With r²SCAN-D4//ωB97X-D3(BJ), we obtain for the gas-phase ion-pair formation e⁻ + YCl2(NMe2) → YCl2⁻ + NMe2⁺ (rearranged) + e⁻ (remark: not checked against measurements) a thermochemical threshold energy at 0 K of 8.41 eV.

With r²SCAN on HSE06 geometries, we obtain for a niobium-for-silicon substitution in 4H-SiC (4H polytype, charge 0, spin 1/2, on the quasi-cubic site of Si, about C1 symmetry, nucleus: C with 3 Si at 1.86 to 1.87 Å and 1 Nb at 2.12 Å, 2.12 Å from the atom with the most spin) (remark: not fully relaxed; in a test radical the isotropic part was over 25% off the all-electron value) an isotropic ¹³C hyperfine coupling a of -10.6 MHz and an axial ¹³C hyperfine coupling b (A∥ = a + 2b) of 1.10 MHz.

Calculations on [Bi(CH3N5)2(OH)2(H2O)2]+ in water (octahedral, singlet, ligand bound by 2 ring N, protonated at ring N ×2; ligand, in any protonation state: 5-aminotetrazolate) with ωB97M-V/SMD//B3LYP-D4 with 12 explicit outer waters yield a total intrinsic atomic orbital charge on the outer waters of 0.12 e.

With DFT-HSE06, we obtain for a magnesium-for-titanium substitution adjacent to an yttrium-for-titanium substitution in anatase TiO2 in I4_1/amd (in its lowest form at each charge) (remark: not checked against measurements) a lowest principal value of the elastic dipole (positive if it expands the crystal) (charge -1, Fermi level at the valence band top) of 25.4 eV, a middle principal value of the elastic dipole (positive if it expands the crystal) (charge -1, Fermi level at the valence band top) of 27.3 eV and a highest principal value of the elastic dipole (positive if it expands the crystal) (charge -1, Fermi level at the valence band top) of 28.2 eV.